Formula	Space group	System	Method	Remark	ω_max(Γ) [cm^-1]
orthorhombic CoIrNb2Si4Zr2	C222	-	r2SCAN	without LO-TO splitting	515
orthorhombic BaScZn4	Pmmm	-	PBEsol	without LO-TO splitting	220
tetragonal Al2Au4ScTi	P4/mmm	-	HSE06	without LO-TO splitting	279
chalcopyrite AgAlSe2	I-42d	-1% uniaxial strain along [001]	PBEsol	without LO-TO splitting	355